DFT results

Within r²SCAN+U, V3Si2O8 (Pc) (remark: without scattering by spins) is found to have a BTE-calculated LTC along the a axis at 300 K using r2SCAN+U of 14.86 W m⁻¹ K⁻¹, a κ_lat,b (300 K, BTE, r²SCAN+U) of 14.59 W m⁻¹ K⁻¹, a r²SCAN+U Boltzmann transport lattice thermal conductivity κ_lat along [001] at 300 K of 14.71 W m⁻¹ K⁻¹, a lattice thermal conductivity along the most conductive direction at 300 K (BTE, r2SCAN+U) of 14.93 W m⁻¹ K⁻¹ and an orientation-averaged κ_ph at 300 K with all elements monoisotopic (Boltzmann transport, r2SCAN with a Hubbard U correction) of 14.66 W m⁻¹ K⁻¹.

Ca2Sn3O8 (P63mc) was studied in DFT (r2SCAN), where its magnetic moment equals 0.00 Bohr magnetons per atom.

a (30-1)-oriented Ag5Mg2Li5 surface (C2/m) was studied in DFT (r2SCAN), where its surface energy σ equals 0.76 J/m^2.

Pt3Si (C2/m) was studied in DFT (r2SCAN), where its ρ_calc equals 17.10 g/cc, its E_hull (compound itself excluded from the hull) equals 72 meV/atom, its cohesive energy E_c equals 5.94 eV/atom and its Fermi-level density of states equals 0.16 per eV per atom. In experiments on Pt3Si (C2/m), the density is 17.56 g/cm³ (α, low-temperature, GePt3 type).

Within r²SCAN+rVV10, ZrHf2O (Cc) is found to have a magnetic moment of 0.00 Bohr magnetons per atom.

Within DFT (r2SCAN), AlRh4Sc3 (P4/mmm) is found to have a V/N of 15.7 Å3/atom.

Within DFT (r2SCAN), HfZrW4 (F-43m) is found to have a magnetic moment of 0.00 Bohr magnetons per atom.

Within DD-r²SCANH with spin-orbit coupling, Ti4YLa3O14 (R-3m) is found to have an energy by which the lowest direct gap exceeds the band gap with the DD-r2SCANH functional of 0.00 eV.

Within r²SCAN+rVV10, InCuCaTe3 (Cm) is found to have a V/N of 34.0 Å3/atom.

Within G0W0@r²SCAN, cubic barium zirconate (Pm-3m) is found to have a G0W0 Fermi surface complexity factor for electrons of 2.3, a G₀W₀ conduction-band effective mass in the light-mass direction of 0.57 m₀, an electron effective mass m* from one-shot GW along the axis of largest mass of 0.57 m₀, an assured Fermi surface complexity factor for electrons from G0W0 of 2.3 and an assured electron density-of-states effective mass (G0W0) of 0.99 m₀.

Within an optimally tuned hybrid (PBE-based), LaOS (Cmce) is found to have a tuned fraction of short-range exact exchange of 29.4 % and a Wannier function spread (tuning orbital) of 2.25 Å².

CdCu2GeSe2S2 (C2) was studied in r²SCAN+rVV10 (remark: without LO-TO splitting), where its maximum zone-center phonon frequency (no LO-TO splitting) equals 360 cm-1.